[r2SCAN+rVV10] CsZnAuS2 (Cmme): formation energy = -0.9 eV per atom
[r2SCAN] GdCdSn₂ (P4/mmm, No. 123): formation energy = -0.5 eV per atom
[r2SCAN] Y3ScZn2 (P4/mmm): formation energy = -0.2 eV per atom
[r2SCAN] Ti₆FeSb₂ (P-62m, No. 189): formation energy = -0.4 eV per atom
[r2SCAN+U] PbCu₄(SeO₃)₄Br₂ (C2/c, No. 15): formation energy = -0.9 eV per atom
[r2SCAN] Sc₃CoGa₃ (C2/m, No. 12): formation energy = -0.6 eV per atom
[r2SCAN] Y₂ZrAg (P4/mmm, No. 123): formation energy = -0.1 eV per atom
[r2SCAN] La₄Ru₂Ag₃ (C2/c, No. 15): formation energy = -0.2 eV per atom
[r2SCAN] Sc₅CoCu₂ (Pbam, No. 55): formation energy = -0.2 eV per atom
[r2SCAN] Pt4Au2Si7 (C2/m): formation energy = -0.4 eV per atom
[r2SCAN] FeRuP2 (Pmc21): formation energy = -0.5 eV per atom
[r2SCAN+rVV10] La₃Y₂Bi₃ (P6₃/mcm, No. 193): formation energy = -0.9 eV per atom